{"compound": "Hf13Li5N16", "space_group": "P2/m", "system": "(0 0 1) facet", "method": "r2SCAN", "surface energy [J m⁻²]": 0.42}
{"compound": "Cu3Ga11Rh5", "space_group": "R3m", "method": "r2SCAN", "ΔH_f [eV atom⁻¹]": -0.46}
{"compound": "Ag2Ga3Mg2NaS8", "space_group": "P2", "method": "the study of doping limits (r2SCAN, against HSE06's band edges)", "E_F − E_V at the p-type doping limit [eV]": 1.14, "n-type doping limit (E_CBM − E_F) [eV]": 1.12, "min(n-type doping limit below CBM, p-type doping limit above VBM) [eV]": 1.12}
{"compound": "Cu3KO4", "space_group": "Pm-3n", "method": "r2SCAN+U+rVV10", "bulk modulus K [GPa]": 150}
{"compound": "CaNaSb", "space_group": "Pnma", "method": "r2SCAN+rVV10", "density [g cm⁻³]": 3.57, "E_hull (compound itself excluded from the hull) [meV atom⁻¹]": -33, "cohesive energy [eV atom⁻¹]": 3.01}
{"compound": "NaLiMgSiTe4", "space_group": "Pc", "method": "the study of doping limits (r2SCAN+rVV10, against HSE06's band edges)", "E_F − E_V at the p-type doping limit [eV]": 0.75}
{"compound": "anatase titania", "system": "(1 0 1) facet, on: cation", "method": "r2SCAN+U", "E_ad of CO on a metal(loid) cation [eV]": -0.37}
{"compound": "Ba3YBi3", "space_group": "Cmce", "method": "r2SCAN+rVV10", "density [g cm⁻³]": 6.04, "E_hull (compound itself excluded from the hull) [meV atom⁻¹]": 64, "cohesive energy [eV atom⁻¹]": 3.76}
{"compound": "zinc(II) sulfide (ZnS)", "space_group": "P6422", "method": "r2SCAN", "ΔH_f [eV atom⁻¹]": -0.80, "measured": "ZnS (phase not stated): formation enthalpy -205.6 kJ/mol (298 K)"}
{"compound": "Ba3SSn", "space_group": "Pnma", "system": "interstitial H atom (H_i)", "method": "r2SCAN+rVV10, against HSE06's band edges", "position of the defect's donor level below E_CBM [eV]": 0.73, "acceptor level above the VBM [eV]": 0.34, "ionization energy of the deepest defect level, measured from the nearer band edge [eV]": 0.34, "formation energy of interstitial H⁺ with the Fermi level at the valence band maximum [eV]": 0.24}
{"compound": "Ni24Pt7AuGe30SiB", "space_group": "P1", "method": "r2SCAN", "magnetic moment per atom [μB/atom]": 0.00}
{"compound": "BeO", "space_group": "Fm-3m", "method": "r2SCAN", "magnetic moment per atom [μB/atom]": 0.00}